Calculated properties

Ag$_{4}$InSbSn$_{2}$ [#25] | PET-OMat-S (machine-learned potential) | frequency of the lowest Γ-point optical mode (negative values denote imaginary frequencies): 25.59 cm^-1
As$_{2}$Na$_{5}$Rb [#71] | PET-OMat-S (machine-learned potential) | frequency of the lowest Γ-point optical mode (negative values denote imaginary frequencies): 26.30 cm^-1
NiPdSi [#129] | vdW-DF2 | frequency of the lowest Γ-point optical mode (negative values denote imaginary frequencies): 87.17 cm^-1
Sc3Sb2Se [Immm] | hybrid DFT (HSE06) | frequency of the lowest Γ-point optical mode (negative values denote imaginary frequencies): 65.96 cm^-1
Lu$_{2}$N$_{2}$P [#139] | MACE-MPA-0 (machine-learned potential) | frequency of the lowest Γ-point optical mode (negative values denote imaginary frequencies): 65.91 cm^-1
BrH$_{3}$Sn [#36] | MACE-MPA-0+D3(BJ) (machine-learned potential) (remark: doubtful: it relaxed to a cell whose proportions differ from the given one's by over 8%) | frequency of the lowest Γ-point optical mode (negative values denote imaginary frequencies): 36.99 cm^-1
CuZnO2 [P3m1] | SevenNet-l3i5 (machine-learned potential) | frequency of the lowest Γ-point optical mode (negative values denote imaginary frequencies): 64.54 cm^-1
CuGeLa [#187], biaxially strained by -0.75% in the (0001) plane | MACE-MPA-0 (machine-learned potential) | frequency of the lowest Γ-point optical mode (negative values denote imaginary frequencies): 92.97 cm^-1
AuGaGeSe4 [I-4] | DFT (PBEsol) | frequency of the lowest Γ-point optical mode (negative values denote imaginary frequencies): 39.57 cm^-1
V2MnRu3 [P4/mmm] | PET-OMat-S (machine-learned potential) (remark: not the ground state) | frequency of the lowest Γ-point optical mode (negative values denote imaginary frequencies): 100.4 cm^-1
AlRu$_{12}$Si$_{3}$ [#123] | DFT (PBEsol) | frequency of the lowest Γ-point optical mode (negative values denote imaginary frequencies): -77.70 cm^-1
GeWZr [#139] | MACE-MPA-0 (machine-learned potential) | frequency of the lowest Γ-point optical mode (negative values denote imaginary frequencies): 94.97 cm^-1
Ag$_{13}$In$_{3}$ [#38] | DFT (PBEsol) | frequency of the lowest Γ-point optical mode (negative values denote imaginary frequencies): 55.66 cm^-1
MnFe2 [Cmcm] | DFT (PBEsol) | frequency of the lowest Γ-point optical mode (negative values denote imaginary frequencies): 170.4 cm^-1
C$_{3}$Mo$_{4}$Ta$_{2}$ [#12], C2/m-type order, 50% pairs of dissimilar atoms | PET-OMat-S (machine-learned potential) | frequency of the lowest Γ-point optical mode (negative values denote imaginary frequencies): 127.5 cm^-1
C$_{22}$H$_{14}$N$_{2}$ [#14], at 3 GPa | HSE06+D3(BJ) | frequency of the lowest Γ-point optical mode (negative values denote imaginary frequencies): 53.87 cm^-1
MgPb$_{2}$SeTe$_{2}$ [#71] | SevenNet-0 (machine-learned potential) | frequency of the lowest Γ-point optical mode (negative values denote imaginary frequencies): -121.4 cm^-1
CmPt$_{2}$ [#227], at 6 GPa | DFT (PBEsol) | frequency of the lowest Γ-point optical mode (negative values denote imaginary frequencies): 47.67 cm^-1
Co$_{4}$NiRu [#156] | MACE-MPA-0 (machine-learned potential) | frequency of the lowest Γ-point optical mode (negative values denote imaginary frequencies): 74.66 cm^-1
NTi$_{2}$Zr [#65] | DFT (r2SCAN) | frequency of the lowest Γ-point optical mode (negative values denote imaginary frequencies): 173.0 cm^-1
Hf$_{3}$SSe$_{5}$ [#157] | MACE-MPA-0+D3(BJ) (machine-learned potential) | frequency of the lowest Γ-point optical mode (negative values denote imaginary frequencies): 53.86 cm^-1
C$_{3}$H$_{3}$FN$_{2}$O$_{3}$ [#11] | rVV10 | frequency of the lowest Γ-point optical mode (negative values denote imaginary frequencies): 30.95 cm^-1
Al$_{7}$InN$_{2}$P$_{6}$ [#25] | PET-OMAD-S (machine-learned potential) | frequency of the lowest Γ-point optical mode (negative values denote imaginary frequencies): 48.73 cm^-1
Ta5W2 [C2/m] | DFT (PBEsol) | frequency of the lowest Γ-point optical mode (negative values denote imaginary frequencies): 99.78 cm^-1